Q: What does DFT (PBEsol) give for SrMg2TeO6 in R-3 (at 10 GPa) (remark: without LO-TO splitting)?
A: The top optical phonon is 781 cm⁻¹.

Task: estimate the PET-OMAD-S (machine-learned potential) result for MgYScIn in F-43m (remark: without LO-TO splitting).
Answer: top optical phonon 232 cm⁻¹

Task: estimate the DFT (r2SCAN) result for Rh5Zn in P4/mmm (+2.4% biaxial strain parallel to (001), zero out-of-plane strain).
Answer: density of states within about 0.2 eV of the Fermi level 1.319 states/eV per atom, energy relative to the unstrained cell 25.57 meV/atom and mean in-plane stress, positive in tension 11.56 GPa

Task: estimate the DFT (r2SCAN) result for Y2TeSeF2 in C2/m (-0.5% biaxial strain in the (010) plane).
Answer: static permittivity 17.9